Simulation summary

## the gas-phase ligand exchange MoOF4 + SiCl4 → MoOClF3 + SiCl3F
transition-state theory with Eckart tunneling on ωB97M-V//ωB97X-D3(BJ) results
remark: not checked against measurements; part of the path wasn't followed, so the barrier may be higher
log10 of the rate constant in cm³ molecule⁻¹ s⁻¹ (100 °C, high-pressure limit): -25.0
log10 of the rate constant in cm³ molecule⁻¹ s⁻¹ (200 °C, high-pressure limit): -22.9
log10 of the rate constant in cm³ molecule⁻¹ s⁻¹ (300 °C, high-pressure limit): -21.4
log10 of the rate constant in cm³ molecule⁻¹ s⁻¹ (400 °C, high-pressure limit): -20.4

## wurtzite ZnO [P6_3mc, #186], Al(Zn)–Cu(Zn) center, charge 0, atom: O with 1 Al at 1.75 Å and 2 Zn at 1.96 to 1.97 Å, 1.7 Å from the defect
r2SCAN ΔSCF results
remark: such values missed their lab check
core-level O 1s binding-energy shift (relative to the perfect crystal): -0.10 eV
initial-state part of the O 1s shift (relative to the perfect crystal): -0.35 eV
final-state (screening) part of the O 1s shift (relative to the perfect crystal): 0.25 eV

## HfZrO4 [Pc], F on O's site next to W on Hf's site, polar orthorhombic phase, Hf and Zr in alternate (001) planes, charge -1, spin 1, on the O site with 2 Hf and 1 Zr at a mean 2.11 Å, about C1 symmetry, nucleus: O with 2 Zr at 2.13 to 2.25 Å, 1 W at 2.15 Å and 1 Hf at 2.21 Å, 2.15 Å from the atom with the most spin
DD-PBE0 on HSE06 geometries results
isotropic ¹⁷O hyperfine coupling a: -2.89 MHz
axial ¹⁷O hyperfine coupling b (A∥ = a + 2b): 2.50 MHz
quadrupole coupling eQVzz/h of ¹⁷O: 1.37 MHz
net spin on the atom (in its Voronoi cell): 0.086 electrons

## SiH3N(CH3)2* → N(CH3)2* + SiH3* step on Si-terminated C54 TiSi2(111) at a CH3 pre-coverage of 8.8 nm⁻², cell cross-section 1.36 nm^2
RPBE//rev-vdW-DF2 results
remark: the surface itself rearranges; an adsorbed state may be short-lived; it may split as it lands; the barrier may be far too high, as the path may not begin at the reactant's lowest pose; the layer rearranges into a higher form than its reference, and a lower one may exist; may include a further rebuilding of the surface; the barrier may be far too high, as the top wasn't joined to the reactant; no saddle, as the path falls straight to the products; the reactant is unbound in this method, so this means little
energy of the proposed path's top above the adsorbed reactant: 3.71 eV

## host oxygen atom close to the GeO2/Ge(001) interface, 0.6 Å into the amorphous GeO2 from interface 1, total charge +1, reaction: H in a bond of the channel → H on the interface's O
r2SCAN results
remark: one path at one site in one model; an end point may not be fully relaxed; more than one step, with one saddle converged; the reactants have a lower arrangement; not checked against measurements
forward barrier: 0.74 eV

## cubic InP [F-43m, #216], P(In)–Se(P) center, most stable configuration of each charge state
r2SCAN results
lowest principal value of the elastic dipole (positive if it expands the crystal) (charge +1, Fermi level at the valence band top): -5.6 eV
middle principal value of the elastic dipole (positive if it expands the crystal) (charge +1, Fermi level at the valence band top): -5.6 eV
highest principal value of the elastic dipole (positive if it expands the crystal) (charge +1, Fermi level at the valence band top): 11.2 eV

## bilayer of H-WSeTe (Se-W-Te from the bottom) in AbA BaB stacking, stacking written from the bottom layer up, anion sites capitalized
optB86b-vdW results
remark: not checked against measurements
electrostatic potential step (vacuum above minus below): 1267.7 mV
interlayer shear mode of rigid layers: 15.6 cm-1
interlayer breathing mode of rigid layers: 25.2 cm-1

## Ni [Fm-3m, #225], P(i), ferromagnetic state, energetically preferred site, 6-fold Ni-coordinated P, PH3 as P source and H2 as by-product
PBEsol on rescaled RPBE geometries results
remark: not checked against measurements
solution energy (without zero-point energy): 1.16 eV
solution energy (with zero-point energy from RPBE): 1.01 eV